First-principles data

Formula, Space group, System, Method, Remark, Result
one oxygen atom introduced into the amorphous Ru₅₀Zr₅₀ structure, -, "in one cell, at the highest saddle of the easiest endless path, with nearby atoms Zr 2.07, Ru 2.11, Zr 2.19, Ru 2.34 Å away, without zero-point energy", PBEsol on rescaled r2SCAN geometries, not checked against measurements; for H in metallic glasses such barriers are mostly above the measured ones; a learned potential made the glass, "activation energy of permeation (per atom, from triplet O2 gas) -2.69 eV; activation energy of diffusion 1.95 eV"
Mo/Si-terminated tetragonal MoSi₂(110) with one Mo atom at 2.3 Å depth replaced by H, -, "H at the vacancy edge, cost of creating the vacancy included", RPBE on rescaled rev-vdW-DF2 geometries, the same calculation in rev-vdW-DF2 missed its lab check on pure metals, "substitution energy (H taken from gaseous ½ H2, Mo returned to solid Mo) 3.94 eV; segregation energy (from the like site 4.6 Å deep, negative if this site is favored) -0.31 eV"
zinc-blende AlAs, "F4̄3m, cubic", "C-O pair (CAs–OAs), charge state 0, Cs symmetry", r²SCAN, further local modes may be missing, "bond length C-Al (the shortest at the defect, 64-site cell, one k-point) 1.957 Å; mean distance from O to 3 Al neighbours (for the defect's O, 64-site cell, one k-point) 1.935 Å; net spin moment 0 μB"
aqueous cleavage of the Si-Si bond of Si(OH)3-SiH2CH3 (a cluster model of carbon-doped silicon) by water, -, "in neat water with 3 additional explicit waters, associative route", ωB97M-V/SMD//B3LYP-D4, this method missed its lab check, electronic energy of the reactant complex relative to the separated reactants -40.1 kJ/mol; electronic energy of the first transition state relative to the separated reactants (Si-O forms and 3 H transfers) 56.0 kJ/mol; electronic energy of the intermediate relative to the separated reactants (adduct) 3.3 kJ/mol; electronic energy of the second transition state relative to the separated reactants (Si-Si breaks and 4 H transfers) 68.4 kJ/mol; electronic energy of the product complex relative to the separated reactants -151.8 kJ/mol
α-Ga2O3, R-3c, "Cu on Ga's site, neutral, 2 unpaired electrons, 1e20 defects/cm³", PBEsol (partly with r2SCAN force constants) + T-matrix and Boltzmann transport, the same calculation in r2SCAN missed its lab check; leaves out scattering by the defect's spin or reorientation, lattice thermal conductivity at 300 K (perpendicular to c) 14.8 W/(m K); lattice thermal conductivity at 300 K (along c) 15.4 W/(m K)
InAs, "F4̄3m, cubic", "Mn_In at the ISF on the (111) plane, charge state -1, relative to its bulk site on the lower-energy side of the polar fault", r2SCAN (VASP), not checked against measurements; uncertain by about 0.005 eV from the potential step across the fault, "site energy (0.4 Å from the fault's middle towards the cation face, in hexagonal stacking) 0.019 eV; site energy (3.1 Å from the fault's middle towards the anion face, in hexagonal stacking) -0.001 eV; site energy (4.0 Å from the fault's middle towards the cation face, in cubic stacking) 0.032 eV; site energy (11.1 Å from the fault's middle towards the cation face, in cubic stacking) 0.028 eV"
amorphous HfO2 with 6.7 OH per nm², -, "surface Hf atom (bonded to 6 O, and to N of the adsorbate; 3.2 Å below the adsorbate-free surface's top heavy atom) beside intact adsorbed MeNH2, coverage 0.84 per nm²", r2SCAN+rVV10, "one small patch, and a learned potential made the glass", shortest bond length Hf-O 2.02 Å; longest bond length Hf-O 2.26 Å; bond length Hf-N (to the adsorbate) 2.42 Å
porous methylated silica glass (SiCOH) containing two CH3 groups per three Si (modeled by Si₂₇C₁₈O₄₅H₅₄), -, "reaction Si-O + CH3OH → Si-OCH3 + H-O of one molecule with one Si-O bond, product structure, for one Si–O bond (1.64 Å, Si–O–Si angle 128°) chosen for a low-lying TS, with 3 O and 1 C around the attacked Si and 2 Si around the leaving O", r2SCAN+rVV10, the glass is a bond-switching model, distance from the attacked Si to the leaving O 3.33 Å; distance from the attacked Si to the molecule's O 1.65 Å; distance from the molecule's O to the transferred H 1.68 Å; distance from the leaving O to the transferred H 0.98 Å